compound; space group; expt.; method; remark; result
Sr2MnN3; P-1; -; DFT (r2SCAN); -; Néel transition temperature 48 K
NaMnBi; P4/nmm; Néel temperature 375 K (PbFCl type); DFT (r2SCAN); -; "Néel transition temperature 260 K; mean-field critical temperature 769 K; energy span of the magnon dispersion 88 meV; fastest spin-wave speed 25 km s⁻¹"
Bi2MnPdO6; R3; -; DFT (r2SCAN); -; "Néel transition temperature 153 K; mean-field critical temperature 202 K; Curie-Weiss temperature θCW -168 K; energy span of the magnon dispersion 24 meV; fastest spin-wave speed 15 km s⁻¹"
L21 Fe2TaGa; -; -; DFT (r2SCAN); The state that began with all its spins parallel has lost its moments, and lies 14 meV per spin above this order in r2SCAN, which is far less than parallel spins do in the model. So its spins don't follow the model, and none of these values can be relied on; "Néel transition temperature 509 K; mean-field critical temperature 809 K; energy span of the magnon dispersion 710 meV; fastest spin-wave speed 120 km s⁻¹"